Crystal, Symmetry, Case, Method, Remark, Result
fluorite calcium difluoride, -, "migration of the Ag interstitial, path: the lowest for long-range travel, charge 0", HSE06, not checked against measurements, migration barrier 0.97 eV; migration volume (positive if pressure raises the barrier) 1.1 Å³
a-InGaZnO (In:Ga:Zn = 2:1:3), -, "Zn atom (bonded to 4 O; 2.33 Å from the defect) at interstitial H (charge -1; as a hydroxyl; nearest metals Zn at 2.1 Å, Zn at 2.3 Å, Zn at 2.4 Å, In at 2.5 Å and In at 2.7 Å)", r²SCAN, "not checked against measurements; a learned potential made the glass; the structure isn't a minimum in HSE06; metals trap two of the electrons, and in HSE06 such forms are almost never as stable as charge +1; includes a lasting rearrangement of the glass; without the cell's charged background, about 0.2 eV higher per unit of positive charge; with the core hole its sign may differ", initial-state Zn 1s binding-energy shift (relative to its element's mean in the defect-free film) 0.08 eV; initial-state Zn 1s binding-energy shift (relative to the same atom without the defect) 0.01 eV
rutile titanium(IV) oxide, -, "point defect Tc_Ti, charge +1, spin 1, about C2 symmetry, nucleus: O with 1 Tc at 1.85 Å and 2 Ti at 2.08 Å, 1.85 Å from the atom with the most spin", PBEsol on HSE06 geometries, -, isotropic ¹⁷O hyperfine coupling a 1.25 MHz; axial ¹⁷O hyperfine coupling b (A∥ = a + 2b) -6.37 MHz; quadrupole coupling eQVzz/h of ¹⁷O 1.92 MHz; net spin on the atom (in its Voronoi cell) 0.070 electrons
m-zirconium(IV) oxide, -, "Si_Zr-V_O pair, charge +1, spin 1/2, on the O site with 3 Zr at a mean 2.09 Å, about C1 symmetry, nucleus: Zr with 6 O at 2.03 to 2.29 Å, with the most spin", r²SCAN on HSE06 geometries, "hardly checked against measurements for such a metal; this charge is never the stable one; much of the isotropic part may be the PAW potential's error; the isotropic part is numerically unsure by about 3 MHz; the orbital term is left out, and may be large; the isotropic part lacks core polarization; in a test radical the isotropic part was over 25% off the all-electron value", isotropic ⁹¹Zr hyperfine coupling a -114 MHz
Co, Fm-3m, "adsorbed atomic F on the (111) surface, unreconstructed, with the B step (close-packed, with a triangular microfacet), on the vicinal (332) surface with terraces 11.3 Å wide, one F per 7.3 Å of step, with F at the step, bonded to 2 Co of the step's edge", PBEsol, not checked against measurements, energy relative to its best terrace site -0.53 eV
polar orthorhombic (Pca21) HfO2 with Ti on 6.25% of the cation sites, -, "(001) film at +2% biaxial strain, one quasi-random Hf30Ti2O64 cell, uniform polarization reversal with the polar and spacer layers swapping roles", HSE06 on r²SCAN+rVV10 geometries, "not checked against measurements; the path passes a structure below both polar states; probably an upper bound; may be too low, as this method's own top may lie elsewhere", switching barrier 4.9 meV per formula unit
the aqueous cleavage of the Nb-N bond of NbO(OH)2-NHNbO(OH)2 (a cluster model of the oxidised surface of a nitride of Nb) by HF, -, "3 further explicit waters, etchant at 1 mol/L, a path on which the metal first binds the new group", LC-ωPBE-D3(BJ)/SMD//B3LYP-D4, "this method missed its lab check; in ωB97M-V/SMD it lies below a neighboring minimum, so is no barrier from that side; includes the metal's uptake of water; the metal may hold too few waters; forms with a further bridge, which can be much lower, were left out", "Gibbs energy of the second transition state relative to the separated reactants (H transfer, 25 °C) -67.0 kJ/mol"
monoclinic hafnium(IV) oxide, "P21/c, no. 14", "Ca_Hf-V_O pair, O site in a shell of 3 Hf, mean radius 2.08 Å, charge states +2 and +1 with net moments of 0 μB and 1 μB respectively, the +1 state being metastable", DD-r²SCAN, "one charge is never the lowest (negative U); such barriers missed their lab check, and real ones can be far lower", Marcus capture barrier (electron capture at charge +2) 0.24 eV
"surface reaction SiH2I2(ads) → SiH2I(ads) + I(ads) on CoSi(100) (Co/Si termination, Co precoverage 20.5 nm⁻²)", -, 1.17 nm² of surface per periodic cell, harmonic transition-state theory on rev-vdW-DF2, this method missed its lab check on clean surfaces' barriers; an adsorbed state may be short-lived; it may split as it lands; further bonds break past the saddle, log10 of the forward rate constant in s⁻¹ (200 °C) 12.2; log10 of the forward rate constant in s⁻¹ (300 °C) 12.3; log10 of the forward rate constant in s⁻¹ (400 °C) 12.4
gaseous MnCp(CO)2(PH3)⁺, -, "doublet, cation of: dicarbonyl(cyclopentadienyl)(phosphine)manganese", ωB97X-D3(BJ), -, zero-point energy 3.579 eV
SiF4 on bare C-type (bixbyite) Y2O3(111), -, "coverage 0.52 per nm², reacted: split into SiF3 (on O and Y) and F (on Y), 1 Si-F bond opened", r²SCAN+rVV10, not checked against measurements; other products may be lower, reactive adsorption energy from the gas (negative if exothermic) -3.06 eV
rutile tin(IV) oxide, -, "Sb_Sn-Zn_Sn pair, charge 0, spin 1/2, about Cs symmetry, nucleus: Sn with 6 O at 2.02 to 2.10 Å, 4.8 Å from the atom with the most spin, mean of 2 alike", HSE06, the isotropic part lacks core polarization, isotropic ¹¹⁹Sn hyperfine coupling a 12.6 MHz; axial ¹¹⁹Sn hyperfine coupling b (A∥ = a + 2b) -0.86 MHz
short-circuited TaN(111)/Pca2_1-Hf0.5Zr0.5O2(001)/TaN(111) heterostructure with each electrode terminated by its Ta plane, -, "8 cation planes thick, ordered alloy, rock-salt TaN strained to fit the film, abrupt single-domain model, polarization counted from cubic fluorite, with 1 O added for each outermost cation at its top interface", PBEsol on r²SCAN+rVV10 geometries, "not checked against measurements; an electrode reconstructed; such voltages were far off in lab checks, mostly with the wrong sign", "built-in voltage (top electron barrier minus bottom, at zero displacement field) -0.47 V"
a-Ga2O3, -, "108 O atoms, quenched structure 6, no defects", r²SCAN, not checked against measurements; a learned potential made the glass, "mean initial-state O 1s binding-energy shift (of the 4 bonded to 2 Ga, relative to the mean of all) -0.83 eV; mean initial-state O 1s binding-energy shift (of the 97 bonded to 3 Ga, relative to the mean of all) 0.01 eV; mean initial-state O 1s binding-energy shift (of the 7 bonded to 4 Ga, relative to the mean of all) 0.30 eV"
"Si nitride Si-N bond cleavage by OH⁻ (SiF3-N(SiH3)2 cluster, aqueous phase)", -, "associative pathway, 6 additional explicit waters, etchant concentration 1 mol/L", ωB97M-V/SMD//B3LYP-D4, this method missed its lab check, electronic energy of the fourth transition state relative to the separated reactants (Si-N breaks) -139.9 kJ/mol; electronic energy of the product complex relative to the separated reactants -167.8 kJ/mol
vapor-phase conversion of TaCl5 to Ta(CH3C(O)O)Cl4 by protonolysis with CH3C(O)OH (byproduct HCl), -, -, PBE0-D3(BJ)//ωB97X-D3(BJ), the same calculation in ωB97M-V missed its lab check on transition metals' reaction enthalpies, reaction enthalpy at 298 K -30.5 kJ/mol
amorphous InGaZnO4 with 6.9 OH per nm², -, "band of the rock of SiH2 bonded to two O (mixed with the skeletal bend at SiH2 bonded to two O; one mode per cell) at the reacting site after the step O-H* + O-SiH2(NHtBu)* → (O)2SiH2* + tBuNH2 (earlier: SiH2(NHtBu)2 binds at O-H and loses NHtBu as tBuNH2), 1.2 nm² cell", PBEsol, "not checked against measurements; one small patch, and a learned potential made the glass; the product may have lower forms; rough, from few k-points", "infrared intensity (per cell, summed over both in-plane directions) 130 km/mol"
reaction SiH3N(CH3)2* → N(CH3)2* + SiH3* on Si-terminated tetragonal WSi2(112) precovered with 9.6 CO per nm², -, 1.24 nm² of surface per periodic cell, harmonic transition-state theory on optB88-vdW//rev-vdW-DF2, "the same calculation in rev-vdW-DF2 missed its lab check on clean surfaces' barriers; the surface itself rearranges; the layer rearranges into a lower form than its reference; an adsorbed state may be short-lived; the layer has a lower arrangement that the search missed; counts from the reactant's rearranged layer; the top may be too high, as its layer is in a higher form than the reactant's; the search may have missed a lower arrangement of the layer; may include a further rebuilding of the surface; the layer is metastable; may be too fast, as any rise to the separated fragments isn't counted", log10 of the forward rate constant in s⁻¹ (200 °C) -1.2; log10 of the forward rate constant in s⁻¹ (300 °C) 0.9; log10 of the forward rate constant in s⁻¹ (400 °C) 2.5
hexagonal boron nitride, -, "O_N-O_N pair, at the measured lattice, charge +1, spin 1/2, about Cs symmetry, nucleus: B with 1 N at 1.46 Å and 2 O at 1.56 Å, with the most spin", r²SCAN on HSE06 geometries, in a test radical the isotropic part was over 25% off the all-electron value, isotropic ¹¹B hyperfine coupling a 561 MHz; axial ¹¹B hyperfine coupling b (A∥ = a + 2b) 39.1 MHz
stibnite diantimony trisulfide, -, "point defect Zr_Sb, 4c site, 5-fold coordinated by sulfur, average site–S distance 2.70 Å", r²SCAN+rVV10, -, "distance from the Zr atom to its nearest neighbour, S (charge +1) 2.60 Å; displacement of the Zr atom from the lattice site (charge +1) 0.34 Å; distance from the Zr atom to its nearest neighbour, S (charge -1) 2.62 Å; displacement of the Zr atom from the lattice site (charge -1) 0.32 Å"
alpha-cristobalite SiO2 (101) surface carrying 4.9 × 10¹⁴ single silanols/cm², -, "band of the Si-O stretch of OH bonded to Si (mixed with the bend of OH bonded to Si; motion of the slab's own bonds; 5 modes per cell) at the reacting site before the step O-H* + Hf(NEtMe)4 → O-Hf(NEtMe)3* + HNEtMe, cell covering 1.6 square nanometres", rev-vdW-DF2, not checked against measurements, "infrared intensity (per cell, field normal to the surface) 320 km/mol"
Mo at the Σ5 (001) twist grain boundary in fcc Ir, -, one solute atom per 0.74 nm², PBEsol, the same calculation in r2SCAN missed its lab check, segregation energy from a substitutional site in bulk Ir (negative if bound) (most stable site) -0.19 eV
"free-standing (0001) film of hexagonal La2O3, space group P-3m1, 4 cation layers thick", -, "indexed using lattice parameters 3.9, 3.9 and 6.1 Å, applied biaxial strain of -2%, nothing adsorbed", HSE06 on r²SCAN+rVV10 geometries, not checked against measurements, "surface energy (mean of both faces, relative to the equally strained crystal) 0.63 J/m2; energy relative to the bulk hexagonal (P-3m1) phase without strain 269.2 meV per cation; energy of the equally strained crystal that it was cut from relative to the bulk hexagonal (P-3m1) phase without strain 18.1 meV per cation; magnitude of the difference between its faces' vacuum levels 0.00 eV"
amorphous oxide of Ga and Zn in the atomic ratio 1:2, -, "O atom (bonded to 3 Zn; 2.75 Å from the defect) at an O vacancy with one H 3.8 Å away (charge -1; as H on metal; the missing O was bonded to 2 Ga and 1 Zn; the metals nearest to the vacant site are Zn at 1.7 Å, Ga at 1.8 Å, Zn at 2.1 Å, Zn at 2.4 Å and Zn at 2.8 Å)", r²SCAN, "such values missed their lab check; a learned potential made the glass; metals trap two of the electrons, and in HSE06 such forms are almost never as stable as charge +1", quadrupole coupling C_Q of ¹⁷O 5.30 MHz; field-gradient asymmetry η 0.38
gaseous ZnCl(NMe2), -, name: chloro(dimethylamido)zinc, binary-encounter-Bethe (BEB) theory on G0W0 levels//ωB97X-D3(BJ), not checked against measurements, "electron-impact ionization rate coefficient (Maxwellian electrons, kT = 2 eV) 4.3e-16 m³/s; electron-impact ionization rate coefficient (Maxwellian electrons, kT = 3 eV) 3.1e-15 m³/s; electron-impact ionization rate coefficient (Maxwellian electrons, kT = 5 eV) 1.9e-14 m³/s; electron-impact ionization rate coefficient (Maxwellian electrons, kT = 10 eV) 9.9e-14 m³/s"
zinc-blende gallium monoarsenide, -, "point defect Au_Ga, total spin moment of 3 μB in the +1 charge state and 2 μB in the 0 charge state", HSE06, the spin is unsure; one charge would lose its carrier to a band, mass-weighted displacement ΔQ between the charge states (+1/0) 2.94 amu^½ Å; largest displacement of an atom between the charge states (+1/0) 0.12 Å
4H-SiC, P63mc, "C on Si's site next to F on C's site, 4H polytype, charge -1, on the C site with 4 Si at 1.88 to 1.90 Å and the Si site with 4 C at 1.89 to 1.90 Å, atom: C with 3 C at 1.61 to 1.62 Å, part of the defect", PBEsol ΔSCF on r²SCAN geometries, such values missed their lab check, core-level C 1s binding-energy shift (relative to the mean over C's sites in the perfect crystal) 0.82 eV
wurtzite-type Al0.75Sc0.25N with magnesium substituted on 8.33% and hafnium on 8.33% of the cation sites, -, "0 GPa, one Al28Sc12Hf4Mg4N48 quasirandom supercell, lowest of the unconstrained ferroelectric switching paths found, 48 formula units", r²SCAN+rVV10, not checked against measurements, switching barrier 45.0 meV per formula unit
amorphous oxide of In and Zn in the atomic ratio 2:1, -, "O atom (of a hydroxyl; neighbours In at 2.16 Å (which has 6 O), In at 2.17 Å (5 O), In at 2.33 Å (5 O); H at 0.990 Å; 0.99 Å from the defect) at interstitial H (charge +1; as a hydroxyl; nearest metals In at 2.6 Å, In at 2.6 Å, In at 2.7 Å, Zn at 2.8 Å and Zn at 2.9 Å)", r²SCAN ΔSCF, "a learned potential made the glass; without the cell's charged background, about 0.2 eV higher per unit of positive charge", core-level O 1s binding-energy shift (relative to its element's mean in the defect-free film) 1.97 eV
antimonselite (diantimony triselenide), -, "point defect Ta_Sb, 4c site, 5 Se neighbors, mean distance 2.84 Å, chemical potentials giving the lowest formation energy: Δμ(Ta) = -1.85 eV, Δμ(Sb) = 0 eV (elemental references)", r²SCAN+rVV10 with HSE06 band edges, not checked against measurements, formation energy with Fermi level at valence band top (charge +2) -0.45 eV; formation energy with Fermi level at valence band top (charge +1) 0.66 eV; formation energy with Fermi level at valence band top (charge -1) 3.03 eV; formation energy with Fermi level at valence band top (charge -2) 4.03 eV
Zn at the coincidence interface of Cu(001) with TiN(001), -, "one solute atom per 0.83 nm², matched at 13:9 surface cells, rotated by 33.7°, TiN strained by 1.5% and 1.5%", r²SCAN, "not checked against measurements; an idealized interface, with no sites tried inside the TiN", segregation energy from a substitutional site in bulk Cu (negative if bound) (most stable site) -0.13 eV
"Sb-doped GaAs (F-43m, 6.9×10²⁰ cm⁻³, 3.12% of As sites substituted)", -, "neutral dopants in a periodic supercell, undoped r2SCAN lattice parameters, without SOC", r²SCAN, not checked against measurements, energy of the conduction valley at L relative to the band edge (undoped host) 0.409 eV; change on doping in the energy of the conduction valley at L relative to the band edge -0.011 eV